## trigonal Cd₂NiY₃ (space group P-3m1)
MACE-MPA-0 (machine-learned potential) results
remark: without LO-TO splitting
maximum zone-center phonon frequency (no LO-TO splitting): 147 cm^-1

## tetragonal PbRb₂F₂I₄ (space group I4/mmm)
SevenNet-l3i5 (machine-learned potential) results
remark: without LO-TO splitting
maximum zone-center phonon frequency (no LO-TO splitting): 379 cm^-1

## Ti2V3Cu (space group R-3m)
HSEsol results
remark: without LO-TO splitting
maximum zone-center phonon frequency (no LO-TO splitting): 356 cm^-1

## cubic RhIrW₆ (space group Pm-3)
GGA-PBEsol results
remark: without LO-TO splitting
maximum zone-center phonon frequency (no LO-TO splitting): 261 cm^-1

## tetragonal AlTaNb₂ (space group P4/mmm)
GGA-PBEsol results
remark: without LO-TO splitting
maximum zone-center phonon frequency (no LO-TO splitting): 309 cm^-1

## monoclinic Al₉Cr₂ (space group P2₁/c)
SevenNet-0 (machine-learned potential) results
remark: without LO-TO splitting
maximum zone-center phonon frequency (no LO-TO splitting): 370 cm^-1

## monoclinic Cu₄MgCaSr₂As₄ (space group C2/m)
PET-OMat-S (machine-learned potential) results
remark: without LO-TO splitting
maximum zone-center phonon frequency (no LO-TO splitting): 233 cm^-1

## Co3Zn2Al (space group I4/mmm)
PET-OMat-S (machine-learned potential) results
remark: without LO-TO splitting
maximum zone-center phonon frequency (no LO-TO splitting): 335 cm^-1

## monoclinic La₂SiO₅ (space group C2/c), biaxially strained by +1.5% in the (001) plane
GGA-PBEsol results
remark: without LO-TO splitting
maximum zone-center phonon frequency (no LO-TO splitting): 908 cm^-1

## triclinic C₅₂H₄₆O₄ (space group P-1)
rVV10 results
remark: without LO-TO splitting
maximum zone-center phonon frequency (no LO-TO splitting): 3211 cm^-1

## orthorhombic Ru₅Mn (space group Amm2)
PET-OMat-S (machine-learned potential) results
remark: without LO-TO splitting
maximum zone-center phonon frequency (no LO-TO splitting): 246 cm^-1

## CCl3F3Si (space group C2/m), at 1 GPa
HSE06+D3 results
remark: without LO-TO splitting
maximum zone-center phonon frequency (no LO-TO splitting): 1225 cm^-1

## rhombohedral Al₃Ga₂In₂As₇ (space group R3m)
PET-OMat-S (machine-learned potential) results
remark: without LO-TO splitting
maximum zone-center phonon frequency (no LO-TO splitting): 358 cm^-1

## orthorhombic ZrAl₂O₅ (space group Cmcm)
GGA-PBEsol results
remark: without LO-TO splitting
maximum zone-center phonon frequency (no LO-TO splitting): 837 cm^-1

## triclinic C₆H₂B₂Cl₂O₄ (space group P-1), under 4 GPa
r2SCAN+D3(BJ) results
remark: without LO-TO splitting
maximum zone-center phonon frequency (no LO-TO splitting): 3303 cm^-1

## monoclinic CrMnB₈ (space group P2/m)
PET-OMat-S (machine-learned potential) results
remark: without LO-TO splitting
maximum zone-center phonon frequency (no LO-TO splitting): 929 cm^-1